formula  symmetry  functional  total magnetic moment per atom [μ_B/atom]
CaRuAl$_4$As$_2$  R$\bar{3}$m, #166  r2SCAN meta-GGA  0.00
SnNb$_2$Te$_4$  P2$_1$/c, #14  r2SCAN+rVV10  0.00
KTl$_2$La$_3$Se$_6$  P$\bar{3}$m1, #164  r2SCAN meta-GGA  0.00
CsCaInS$_3$  C2/c, #15  vdW-DF3-opt2  0.00
Sc$_3$ZnO  Pm$\bar{3}$m, #221  DFT (PBEsol)  0.00
Rb$_5$AlO$_4$  Pbca, #61  r2SCAN meta-GGA  0.00
HgAuTe5  R3m  r2SCAN+rVV10  0.00
Ag3SbSe4  Pmn21  HSE06 hybrid DFT  0.00